Computed values

According to LAK, CoIrSrSi2 (space group I-4m2) has a density of states within about 0.2 eV of the Fermi level of 0.277 states/eV per atom.

At the r²SCAN level, TiW3 (space group Pmm2) (remark: doubtful) shows a density of states within about 0.2 eV of the Fermi level of 0.836 states/eV per atom.

According to r²SCAN, ordered Hf0.5Ti1.5CN (space group P4/mmm) has a density of states within about 0.2 eV of the Fermi level of 0.306 states/eV per atom.

According to vdW-DF3-opt1, MoN (space group P6_3/mmc) (+1% uniaxial strain along [0001]) has a density of states within about 0.2 eV of the Fermi level of 0.384 states/eV per atom, an energy relative to the unstrained cell of 1.961 meV/atom and a uniaxial stress, positive in tension of 6.606 GPa.

According to r²SCAN, IrCu2 (space group Cmcm) has a density of states within about 0.2 eV of the Fermi level of 0.835 states/eV per atom, a Drude plasma energy (mean over directions) of 4.010 eV and a resistivity times mean free path, ρλ (mean over directions) of 10.06 10⁻¹⁶ Ω m².

According to HSE, Hf2WAl3 (space group R-3m) has a density of states within about 0.2 eV of the Fermi level of 0.439 states/eV per atom.

According to DFT-LDA, B19 IrMo (space group Pmma) (+2% biaxial strain in the (001) plane) has a density of states within about 0.2 eV of the Fermi level of 0.677 states/eV per atom and a mean Fermi velocity of 5.731 10⁵ m/s.

According to GGA-PBEsol, SbRh3 (space group Pm-3m) (+2.4% biaxial strain in the (001) plane) has a density of states within about 0.2 eV of the Fermi level of 0.633 states/eV per atom, a mean Fermi velocity of 3.161 10⁵ m/s, an energy relative to the unstrained cell of 16.95 meV/atom and a mean in-plane stress, positive in tension of 7.463 GPa.

At the r2SCAN+SOC level, InHfTe2 (space group R-3m) (on the lattice of HfInSe2) shows a density of states within about 0.2 eV of the Fermi level of 0.425 states/eV per atom and a mean Fermi velocity of 6.872 10⁵ m/s.

According to AM05, L12 Ni3Cr has a density of states within about 0.2 eV of the Fermi level of 1.123 states/eV per atom, a mean Fermi velocity of 2.075 10⁵ m/s, a spin polarisation near the Fermi level of 82.03 % and a largest spin moment on one atom of 2.047 μB.

At the SOGGA level, Cu4RhTi (space group F-43m) shows a density of states within about 0.2 eV of the Fermi level of 0.745 states/eV per atom.

According to HISS, Ba2N2Br (space group C2/c) has a density of states within about 0.2 eV of the Fermi level of 0.145 states/eV per atom.

According to BEEF-vdW, ordered HfS0.5SeTe0.5 (space group P3m1) has a density of states within about 0.2 eV of the Fermi level of 0.223 states/eV per atom, a shear modulus (Hill average) of 13.84 GPa, a Young's modulus (Hill average) of 33.47 GPa, an elastic constant C11 of 92.93 GPa, an elastic constant C12 of 16.75 GPa and an elastic constant C13 of 2.56 GPa.

According to r²SCAN, AuBe2 (space group Fd-3m) (on the lattice of Be2Cu) has a density of states within about 0.2 eV of the Fermi level of 0.103 states/eV per atom, a Drude plasma energy (mean over directions) of 6.634 eV and a resistivity times mean free path, ρλ (mean over directions) of 13.62 10⁻¹⁶ Ω m².

According to GGA-PBEsol, D022 TaPd3 (space group I4/mmm) (+3.6% uniaxial strain along [100]) has a density of states within about 0.2 eV of the Fermi level of 0.372 states/eV per atom, a mean Fermi velocity of 5.176 10⁵ m/s, an energy relative to the unstrained cell of 10.42 meV/atom and a uniaxial stress, positive in tension of 6.242 GPa.

According to DFT-LDA, GaPd2Y (space group P6_3/mmc) (at 9 GPa) has a density of states within about 0.2 eV of the Fermi level of 0.508 states/eV per atom.

According to vdW-DF-cx, Ni2Sn (space group P4/nmm) has a density of states within about 0.2 eV of the Fermi level of 0.553 states/eV per atom.

According to SCAN, Al2W3TaTi4 (space group P4mm) has a density of states within about 0.2 eV of the Fermi level of 0.716 states/eV per atom.

According to WC, SnSc2 (space group P6_3/mmc) has a density of states within about 0.2 eV of the Fermi level of 1.511 states/eV per atom.

According to r²SCAN, Pt5W (space group P-62m) (at 4.5 GPa) has a density of states within about 0.2 eV of the Fermi level of 1.017 states/eV per atom.

At the GGA-PBEsol level, TaTi2Ge (space group Fm-3m) shows a density of states within about 0.2 eV of the Fermi level of 0.702 states/eV per atom, a mean Fermi velocity of 3.538 10⁵ m/s, a shear modulus (Hill average) of 56.79 GPa, a Young's modulus (Hill average) of 152.3 GPa, an elastic constant C11 of 200.0 GPa and an elastic constant C12 of 139.3 GPa.

At the HSE level, hcp In (space group P63/mmc) shows a density of states within about 0.2 eV of the Fermi level of 0.412 states/eV per atom.

At the DFT-LDA level, GeVTe3 (space group R-3) (on the lattice of GeCrTe3) shows a density of states within about 0.2 eV of the Fermi level of 0.840 states/eV per atom, a spin polarisation near the Fermi level of 96.57 % and a largest spin moment on one atom of 2.412 μB.

At the vdW-DF2 level, Zn2RuHf3 (space group P4/mmm) shows a density of states within about 0.2 eV of the Fermi level of 0.481 states/eV per atom.

According to r²SCAN, RuCuIn (space group P4/nmm) has a density of states within about 0.2 eV of the Fermi level of 0.596 states/eV per atom.

At the optB88-vdW level, Zn2RuSc (space group I4/mmm) (on the lattice of YRuZn2) shows a density of states within about 0.2 eV of the Fermi level of 0.472 states/eV per atom and a mean Fermi velocity of 5.221 10⁵ m/s.

According to GGA-PBEsol, Al2Cu2NiIrMo2 (space group P-4m2) has a density of states within about 0.2 eV of the Fermi level of 0.927 states/eV per atom, a shear modulus (Hill average) of 49.02 GPa, a Young's modulus (Hill average) of 136.5 GPa, an elastic constant C11 of 290.2 GPa, an elastic constant C12 of 134.2 GPa and an elastic constant C13 of 206.1 GPa.

According to MS-PBEl, Pt3YP (space group P4mm) (-3% biaxial strain in the (001) plane) has a density of states within about 0.2 eV of the Fermi level of 0.353 states/eV per atom, an energy relative to the unstrained cell of 32.24 meV/atom and a mean in-plane stress, positive in tension of -10.82 GPa.

At the GGA-PBEsol level, AuIn3Sb4 (space group I-42m) shows a density of states within about 0.2 eV of the Fermi level of 0.506 states/eV per atom, an elastic constant C11 of 46.29 GPa, an elastic constant C12 of 46.69 GPa, an elastic constant C13 of 42.83 GPa, an elastic constant C33 of 59.23 GPa and an elastic constant C44 of 12.63 GPa.

At the GGA-PBEsol level, CrTa3 (space group P4/mmm) (on the lattice of Ta3W) shows a density of states within about 0.2 eV of the Fermi level of 1.359 states/eV per atom, a mean Fermi velocity of 4.427 10⁵ m/s and a largest spin moment on one atom of 0.000 μB.

At the GGA-PBEsol level, Zn2AuNiSr (space group Cmcm) (remark: doubtful) shows a density of states within about 0.2 eV of the Fermi level of 0.534 states/eV per atom.

At the r²SCAN level, HfCaP (space group P4/nmm) shows a density of states within about 0.2 eV of the Fermi level of 0.281 states/eV per atom, a Drude plasma energy (mean over directions) of 3.166 eV, a Drude plasma energy (in the basal plane) of 3.813 eV, a Drude plasma energy (along c) of 0.993 eV, a resistivity times mean free path, ρλ (mean over directions) of 27.67 10⁻¹⁶ Ω m² and a resistivity times mean free path, ρλ (in the basal plane) of 19.07 10⁻¹⁶ Ω m².